DFT results

[DFT-PBEsol] Cu2InGaO4 [P2/m]: m_e* = 0.49 m0
[WC] AlBN2 [R3m], under biaxial strain of -2% in the (0001) plane: m_e* = 0.42 m0
[PBE+D3(BJ)] WS2 (tungsten disulfide) [P63/mmc], under biaxial strain of +1.2% in the (0001) plane: m_e* = 0.54 m0
[DFT-PBEsol] Pb2ZrTiO6 (PZT 50/50) [P4/mmm] (remark: doubtful): m_e* = 0.75 m0
[DFT-PBE] YInN2 [P4/nmm]: m_e* = 0.29 m0
[MS2] InAlPAs [Pmm2]: m_e* = 0.30 m0
[mBJ] MgCd2Zn3O6 [Cm]: m_e* = 0.35 m0
[GFN1-xTB (tight binding)] ordered W0.5Mo0.5S2, atomically thin sheet, ΔL/L_0 = +1.5% along the in-plane direction orthogonal to a shortest lattice vector, other dimensions clamped: m_e* = 0.47 m0